1. amorphous phase of InGaZnO₄ (270 K/ps quench), Zn atom (neighbours O at 1.87, 2.10, 2.21 and 2.30 Å; H at 1.67 Å; nearest metal Zn at 2.62 Å; 1.67 Å from the defect) at interstitial H (charge -1; as H on metal; nearest metals Zn at 1.7 Å, Zn at 1.7 Å, Zn at 2.4 Å, Zn at 2.5 Å and Zn at 3.0 Å): HSE06 on r2SCAN geometries (remark: such values missed their lab check; a learned potential made the glass; usually not the lowest form at this charge; the sign means little, as η is near 1) ⁶⁷Zn quadrupolar coupling constant C_Q -37.6 MHz, quadrupolar asymmetry parameter ηQ 0.94
2. amorphous SiO₂ surface bearing 4.1 OH groups per nm², reaction [C5H13O2Si]* + Mo(PhEt)2 → [C5H13O2Si]Mo(PhEt)* + PhEt (Mo(PhEt)2 = bis(ethylbenzene)molybdenum) at a full inhibitor layer of trimethoxy(propyl)silane (bound by Si(nPr)(OMe)3 + H* → SiC5H13O2* + CH4O; 2.8 per nm²), 1.45 nm² supercell, gas pressure 10 Pa: transition-state theory on r2SCAN+rVV10 (remark: not checked against measurements; from a constrained structure, not a true saddle; one patch of a glass that a learned potential made; the slab has a lower form; with estimated vibrations) Arrhenius Ea of the reaction from the adsorbed state at 250 °C 2.94 eV, log10 of the attempt frequency for reaction from the adsorbed state in s⁻¹ at 250 °C 12.7, log k (base 10, k in s⁻¹) for the surface reaction from the adsorbed state at 250 °C -15.6, log10 of the reaction probability per surface collision at 250 °C -28.2